Simulation summary

[HSE06] ordered Mg0.125Hg0.125Cd0.75S0.5Se0.5 (Pm, #6): excess enthalpy over a mechanical mixture of R3m HgCd3S2Se2 and R3m MgCd3S2Se2 = 0.350 meV/atom